| formula | space group | system | experiment | theory | calculated band gap [eV] |
|---|---|---|---|---|---|
| SrLi2In2P2 | R-3m | on the lattice of Na2Li2SrP2 | - | rMS-RPBEl | 0.00 |
| Y3Sc3Al2N8 | R3m | - | - | HSE06 | 1.06 |
| Mg2Cd3SeSTe3 | C2221 | - | - | HSE06 | 2.03 |
| C2H4P4 | Cc | at 3 GPa | - | HSE06+D3 | 1.66 |
| Mo4Co2NiAg | Pmm2 | on the lattice of Mo4Co2CuNi | - | HSE06 | 0.00 |
| cubic lead(II) titanate | Pm-3m | - | - | PBEsol | 1.56 |
| BiMgNaI6 | P312 | - | - | DD-r2SCANH | 3.95 |
| Mn2SrF6 | P-31m | - | - | DD-r2SCANH | 7.86 |
| Al2Ga4AsSb5 | C2 | +1% biaxial strain in the (001) plane | - | M06-2X | 3.26 |
| Zn3HgS2Se2 | R3m | +1% biaxial strain in the (0001) plane | - | mBJ | 1.38 |
| Ca2RuSbO6 | C2/m | on the lattice of Ca2RuBiO6 | - | PBEsol+DMFT | 0.67 |
| cadmium germanium diphosphide chalcopyrite | - | +0.8% biaxial strain in the (110) plane | unstrained CdGeP2 (I-42d): band gap 1.8 eV | DD-r2SCANH | 1.56 |